Calculated properties

compound	case	method	Cu-N distance (center to ligand) [Å]	Cu-C distance (center to ligand) [Å]	C-Cu-N angle [degrees]	N-Cu-N angle [degrees]
gaseous Cu(nacnac)(CNMe)⁺	doublet, cation of: (N,N'-dimethyl-2,4-pentanediiminato)(methyl isocyanide)copper	ωB97X-D3(BJ)	2.009	1.887	132	97